compound & symmetry & case & functional & remark & result \\
\hline
triclinic AlSbSSe$_3$ & P1 & - & PBEsol+D3(BJ) & doubtful: it includes the strain energy of another functional's geometry & formation energy per atom -0.27 eV atom⁻¹ \\
monoclinic Hf$_2$Zr$_2$Se$_7$Te & Pm & uniaxial [100] strain of +0.75% & rev-vdW-DF2 & - & volume per atom 25.8 Å^3/atom \\